Calculated properties

When Ta2O5 (rhombic) is measured, the density is 8.2 g/cm³. When Ta₂O₅ (space group C2/m, monoclinic) is calculated with r²SCAN, the cell parameter a is 8.441 Å, the b is 6.801 Å, the lattice constant c is 5.554 Å, the calculated density is 5.990 g/cm3, the mean NN distance is 1.873 Å and the conventional unit-cell parameter β is 129.8 degrees.
We ran HSE on an ultrathin sheet of FeTe and found that its magnetic moment is 1.43 μB per atom.
We ran GGA-PBE on AgTe3 (space group Im-3m) (+1.5% uniaxial strain along [111], other dimensions held) and found that its strain energy per atom is 1.450 meV per atom and its uniaxial stress (+ tensile, − compressive) is 1.028 GPa.
We ran PBE+D3(BJ) on Sn4SSe7 (space group P3m1) and found that its D(E) averaged from about 0.4 eV below to about 0.4 eV above EF is 0.386 states/eV per atom.
When Lu₂ScTl₉ (space group P3̄m1, trigonal) is calculated with PW91, the D(E) averaged from about 0.4 eV below to about 0.4 eV above EF is 0.517 states/eV per atom.
When B2 CaCd (space group Pm3̄m, cubic) is calculated with SevenNet-l3i5 (machine-learned potential), the volume per atom is 28.8 Å3/atom.
We ran MACE-MPA-0 (machine-learned potential) on IrCo₂ (space group C2/c, monoclinic) (under biaxial strain of -1.5% in the (001) plane) and found that its strain energy per atom is 8.959 meV per atom and its direction-averaged in-plane stress σip (positive for tension) is -8.179 GPa.
When 2H-WSe2 (space group P63/mmc) (+0.5% biaxial strain in the (0001) plane) is calculated with PBE+D3(BJ), the lowest ω_opt(Γ) (< 0 if imaginary) is 25.90 cm-1 and the mean high-frequency relative permittivity is 13.12.